Simulation summary

formula  symmetry  functional  remark  ΔE relative to the P-62m ordered structure (0% unlike pairs) [meV atom⁻¹]
Al<sub>6</sub>Ga<sub>2</sub>Mn  P-6, No. 174  hybrid DFT (HSE06)  doubtful: it includes the strain energy of another functional's geometry  69.39